DFT results

ZrO2 with the monoclinic P21/c structure and 6.25% cationic substitution by Ce, in-plane lattice fixed to the polar phase's (111) plane at +2% biaxial strain, most stable orientation of this phase, one Zr30Ce2O64 special quasirandom structure by r²SCAN+rVV10 → mean Born effective charge of Ce 5.62 e, mean Born effective charge of Zr 5.35 e, mean Born effective charge of O -2.68 e
tetragonal HfO2:Ce (P42/nmc, Ce at 6.25% of cations), in-plane lattice fixed to the polar phase's (111) plane at +3% biaxial strain, most stable orientation of this phase, one Hf30Ce2O64 special quasirandom structure by r²SCAN+rVV10 (remark: the tetragonal cell is distorted, and is tetragonal only on average) → mean Born effective charge of Ce 5.38 e, mean Born effective charge of Hf 5.20 e, mean Born effective charge of O -2.60 e